First-principles data

At the r²SCAN+rVV10 level, tetragonal (P42/nmc) Hf0.5Zr0.5O2 with Zn on 3.12% of the cation sites and compensating vacancies on 1.56% of the O sites (clamped to the polar phase's (111) plane at 0% biaxial strain, in its own lowest orientation, one quasi-random Zr16Hf15ZnO63 cell) shows an effective coordination number of O of 3.3 and a mean bond length around O of 2.137 Å.

At the ωB97M-V/SMD//B3LYP-D4 level, neutral In–N bond hydrolysis in InCl2(H2O)–NH2 (InN cluster model) in water (neat H₂O, hydrolytic route, 3 added explicit H₂O) (remark: this method missed its lab check; the metal has fewer neighbors than in many solids, so may react far more easily than its film; the metal may hold too few waters; ωB97M-V's barriers on metals are below measured ones) shows a largest free energy barrier at 25 °C measured from the reactants or any preceding minimum of 52.8 kJ mol⁻¹ and a base-10 logarithm of the per-bond Eyring rate (s⁻¹) in neat water at 25 °C of 3.5.